Computed values

CuCdI3 in C2/m
functional: HSE06+D3(BJ)
lowest optical phonon at the zone centre (negative if imaginary): 22.82 cm⁻¹